[r2SCAN+U] thallium aluminum plutonium oxide Tl2AlPu3O12 in C2/m: atomic volume = 15 A^3/atom